{"compound": "YLuO3", "space_group": "R-3, rhombohedral", "method": "HSE06", "computed band gap [eV]": 6.0}
{"compound": "ZrRhAs(10-10) surface", "space_group": "P-62m, hexagonal", "system": "t_film = 5.7 Å", "method": "HSEsol", "computed band gap [eV]": 0.0}
{"compound": "Mg9In2Sn", "space_group": "P4/mmm, tetragonal", "system": "neutral In self-interstitial, pure-element reservoirs, 24-atom supercell", "method": "r2SCAN", "remark": "doubtful", "formation energy [eV]": 2.5}
{"compound": "YPd2Sn(10-10) surface", "space_group": "P63/mmc, hexagonal", "system": "t_film = 11.8 Å", "method": "HISS", "density of states within about 0.2 eV of the Fermi level [states/eV per atom]": 0.365}
{"compound": "Cs2NaLaBr2Cl4", "space_group": "I4/mmm, tetragonal", "method": "HSE06@PBE", "computed band gap [eV]": 6.2}
{"compound": "Al2Si2O7(010) surface", "space_group": "C2/m, monoclinic", "system": "t_film = 12.2 Å", "method": "LDA", "surface energy [J/m²]": 1.8}
{"compound": "Fe5Pt4Pd(110) surface", "space_group": "P2/m, monoclinic", "system": "t_film = 4.6 Å", "method": "PBEsol", "computed band gap [eV]": 0.0}
{"compound": "TiNbMo6", "space_group": "Amm2, orthorhombic", "method": "rVV10", "density of states within about 0.4 eV of the Fermi level [states/eV per atom]": 0.645}
{"compound": "MgY2Ni9", "space_group": "R3m, rhombohedral", "method": "r2SCAN", "magnetic moment [μB per atom]": 0.2}
{"compound": "LaNiO3", "space_group": "R-3c, rhombohedral", "system": "Sc substituting for Ni, x_Sc = 12.5%", "method": "PBEsol", "density of states within about 0.4 eV of the Fermi level [states/eV per atom]": 0.303, "spin polarisation near the Fermi level [%]": -5.11, "net spin moment of the cell [μB]": 0.956, "largest spin moment on one atom [μB]": 0.140}
{"compound": "ordered In0.75Ga0.25Te0.25S0.75", "space_group": "Pm, monoclinic", "system": "neutral vacant In site (next to 1 Ga, 1 S and 4 Te), supercell size: 32 atoms", "method": "HSE06", "computed widest gap near the Fermi level [eV]": 1.035, "computed gap between filled and empty levels [eV]": 0.000}
{"compound": "Rh5Zn", "space_group": "P4/mmm", "system": "(101) surface, 13.1 Å film", "method": "PBEsol", "work function [eV]": 4.7}
{"compound": "Ca2Ag3Au5P4", "space_group": "Pm, monoclinic", "method": "MS-B86bl", "computed band gap [eV]": 0.0}
{"compound": "In5GeSeS3", "space_group": "Cm, monoclinic", "method": "r2SCAN", "density [g/cm³]": 5.946, "mean distance to the nearest neighbour [Å]": 2.750, "lattice constant a [Å]": 12.72, "lattice constant b [Å]": 5.652, "lattice constant c [Å]": 9.012, "β of the conventional cell [°]": 134.9}
{"compound": "CrMn2Co", "space_group": "Fm-3m", "system": "Ni substituting for Co, 1 in 8", "method": "PBEsol", "remark": "doubtful", "substitution energy [eV]": 0.2}
{"compound": "BaIn2Te4(100) surface", "space_group": "P4/nbm, tetragonal", "system": "t_film = 12.7 Å", "method": "MS-PBEl", "ionization energy [eV]": 5.5}
{"compound": "NbPd", "space_group": "P4/mmm, tetragonal", "method": "HSE06", "remark": "doubtful: it includes the strain energy of another functional's geometry", "formation energy [eV per atom]": -0.4}
{"compound": "WCo3Ni4", "space_group": "I4/mmm, tetragonal", "system": "Pd substituting for Co (next to 4 Co and 8 Ni), 1 in every 12 substituted", "method": "r2SCAN", "lattice constant a [Å]": 3.504, "lattice constant c [Å]": 14.77, "mean distance from the doped site to its 12 nearest neighbours [Å]": 2.564, "change in volume per atom [%]": 1.294}
{"compound": "AgInSn3(001) surface", "space_group": "C2/m, monoclinic", "system": "t_film = 11.6 Å", "method": "HISS", "work function [eV]": 4.1}
{"compound": "A15 Mo3Pt", "space_group": "Pm-3n, cubic", "system": "Ni substituting for Pt, 1 in every 8 substituted", "method": "HSE06", "density of states within about 0.4 eV of the Fermi level [states/eV per atom]": 0.771}
{"compound": "Fe3Pt4Cu", "space_group": "P4/mmm", "system": "Mn substituting for Fe (site 2 of 2), 16.7% Mn", "method": "r2SCAN", "density of states within about 0.4 eV of the Fermi level [states/eV per atom]": 0.599, "spin polarisation near the Fermi level [%]": -38.24, "net spin moment of the cell [μB]": 22.24, "largest spin moment on one atom [μB]": 3.858}
{"compound": "RuIr5(110) surface", "space_group": "P4/mmm, tetragonal", "system": "t_film = 5.7 Å", "method": "PBEsol", "remark": "doubtful", "density of states within about 0.2 eV of the Fermi level [states/eV per atom]": 1.256}
{"compound": "TiAgAl2(100) surface", "space_group": "I-4m2, tetragonal", "system": "t_film = 5.8 Å", "method": "r2SCAN", "surface energy [J/m²]": 1.7}
{"compound": "CmO2", "space_group": "Fm-3m", "system": "(111) surface, 9.3 Å film", "method": "HSE06", "remark": "doubtful", "density of states within about 0.2 eV of the Fermi level [states/eV per atom]": 0.187, "spin polarisation near the Fermi level [%]": 100}
{"compound": "HfZrCoSi2", "space_group": "I-4m2", "method": "N12", "density of states within about 0.4 eV of the Fermi level [states/eV per atom]": 0.828, "spin polarisation near the Fermi level [%]": 9.48, "largest spin moment on one atom [μB]": 0.672}
{"compound": "ZrS3", "space_group": "P21/m, monoclinic", "system": "Te substituting for Zr, 1 in every 8 substituted", "method": "LDA", "remark": "doubtful: it includes the strain energy of another functional's geometry", "substitution energy [eV]": 6.4}
{"compound": "CeNi9Si2", "space_group": "I41/amd, tetragonal", "system": "neutral vacant Ni site (12-fold site), pure-element reservoirs, 24-atom supercell", "method": "r2SCAN", "formation energy [eV]": 1.7}
{"compound": "ordered In0.2Ga0.8As0.4Sb0.6", "space_group": "I-4m2, tetragonal", "system": "Te substituting for Sb (next to 4 Ga), 1 in every 15 substituted", "method": "r2SCAN", "remark": "doubtful", "substitution energy [eV]": 0.0}
{"compound": "Y7In2Se3", "space_group": "C2/m, monoclinic", "method": "r2SCAN", "remark": "doubtful", "volume [Å³ per atom]": 27}
{"compound": "Zr2AgS4", "space_group": "I41/amd, tetragonal", "system": "neutral vacant Zr site, pure-element reservoirs, 28-atom supercell", "method": "PET-OMat-S (machine-learned potential)", "formation energy [eV]": 3.5}
{"compound": "Zr4InSiC2(11-20) surface", "space_group": "P-6m2, hexagonal", "system": "t_film = 6.6 Å", "method": "r2SCAN+D3(BJ)", "work function [eV]": 3.0}
{"compound": "GaAlP2", "space_group": "P3m1", "system": "Pb substituting for Al (site 3 of 4), 1 in 16", "method": "WC", "remark": "doubtful: the moment doesn't fit the electron count, so bands are partly filled on this k-mesh", "net spin moment of the cell [μB]": 0.555, "largest spin moment on one atom [μB]": 0.064}